[r2SCAN+SOC] MgCd5Hg2Te8 (No. 6), neutral V_Te (site 1 of 8), 32-atom cell, from the pure elements (remark: doubtful: it includes the strain energy of another functional's geometry): formation energy = 0.55 eV
[HSE06] PuRh3(111) (No. 221), 6.8 Å film: computed band gap = 0.00 eV; vs measured: bulk PuRh3 (AuCu3 type, Pm-3m): band gap 0 eV (metallic, no gap)
[r2SCAN] ZrTiN (C2/m), (010) surface, 9.5 Å film: work function = 3.14 eV
[LDA] Mg3N2 (Ia-3), Br substituting for N (site 2 of 2), 1 in 16 (remark: doubtful: it includes the strain energy of another functional's geometry): substitution energy = 4.06 eV
[SevenNet-0 (machine-learned potential)] ScAgGa (No. 71): lowest optical phonon at the zone centre (negative if imaginary) = 25.20 cm⁻¹
[r2SCAN+SOC] CrB-type strontium monogermanide(001), 6.2 Å film: surface energy = 0.74 J/m2
[r2SCAN] Sc3Ru2NiSn3 (No. 189): lattice constant a = 7.433 Å, lattice constant c = 3.413 Å, density = 7.646 g/cm³, mean distance to the nearest neighbour = 2.725 Å, shortest distance between two atoms = 2.615 Å
[r2SCAN+SOC] BaIrAl2In2 (No. 26) (remark: doubtful: it includes the strain energy of another functional's geometry): formation energy = -0.47 eV/atom
[HSE06] Sn2HgBi2(100) (No. 127), 4.3 Å film (remark: doubtful: it includes the strain energy of another functional's geometry): surface energy = 0.18 J/m2
[r2SCAN] Li2MgIr (No. 215): lattice constant a = 6.153 Å
[HSEsol] NbPd6Sb (No. 123): computed band gap = 0.00 eV
[PBEsol] FeCoNi3 (I4mm): bulk modulus = 221 GPa
[rev-vdW-DF2] HfZrW4O16 (No. 12): volume = 16.3 Å³/atom
[r2SCAN+D3(BJ)] Sr2Zn4AlGe3 (P-4m2), neutral B interstitial, 30-atom cell: density of states within about 0.4 eV of the Fermi level = 0.209 states/eV per atom
[HSE06] MgSc5N6(010) (No. 12), 4.7 Å film: work function = 3.95 eV
[PBEsol+DMFT] AuCoF6 (No. 2), sheet, 3 layers: largest lasting moment of a d shell in the paramagnet = 3.776 μB, largest instantaneous moment of a d shell = 3.805 μB
[vdW-DF3-opt1] CaCuIn2 (No. 63) (remark: doubtful: it includes the strain energy of another functional's geometry): formation energy = -0.36 eV/atom
[r2SCAN] SrPbZr3O8 (No. 8) (remark: doubtful): hole mass (harmonic mean over directions) = 1.460 m_e
[vdW-DF3-opt2] W2MoS4Te2, sheet (remark: doubtful): ionization energy = 4.94 eV
[r2SCAN] Ge2SiC (R3m), neutral Si-on-C antisite, 28-atom cell (remark: doubtful: a label or description may not fit the structure that was computed): mean outward shift of the defect site's first shell of neighbours = 0.355 Å
[r2SCAN] Bi2AsSe (No. 166): density of states within about 0.4 eV of the Fermi level = 0.517 states/eV per atom
[r2SCAN] chalcopyrite cadmium silicon arsenide (No. 122): mean electron effective mass = 0.08 m_e
[PBEsol] IrCo2Al(110) (No. 123), 5.5 Å film (remark: doubtful): density of states within about 0.2 eV of the Fermi level = 1.425 states/eV per atom, spin polarisation near the Fermi level = -13.92 %
[r2SCAN+D3(BJ)] Yb5Sn3 (I4/mcm): density of states within about 0.4 eV of the Fermi level = 9.168 states/eV per atom
[r2SCAN] Ba5GaSi2 (No. 69), La_Ba (13-fold site), 1 in 20: lattice constant a = 12.07 Å, lattice constant b = 11.98 Å, lattice constant c = 16.95 Å, mean distance from the doped site to its 13 nearest neighbours = 3.872 Å, change in volume per atom = -1.519 %
[r2SCAN] Au4Cu2Zn3 (C2/m), (001) surface, 11.8 Å film (remark: doubtful: the k-mesh, or the interpolation on it, may be too coarse): density of states within about 0.2 eV of the Fermi level = 0.254 states/eV per atom
[optB86b-vdW] ordered InP0.5As0.5(010) (No. 26), 14.6 Å film: electron affinity = 4.46 eV
[HSE06] Y2Pt3ZnGa4 (No. 115), neutral V_Ga (site 3 of 3), 30-atom cell, from the pure elements (remark: doubtful: it includes the strain energy of another functional's geometry): formation energy = 1.46 eV
[r2SCAN] KNaRu2O6 (C2/c), (001) surface, 13.7 Å film (remark: not the ground state; doubtful): electron affinity = 4.03 eV
[HSE06] Nb5Pd2 (No. 139): computed band gap = 0.00 eV
[optB88-vdW] Sc2In3Ga3N8 (No. 156): computed widest gap near the Fermi level = 0.614 eV, computed gap between filled and empty levels = 0.614 eV
[r2SCAN] Ca3Ir2Ga (No. 167), Si_Ga, 1 in 4: density of states within about 0.4 eV of the Fermi level = 0.497 states/eV per atom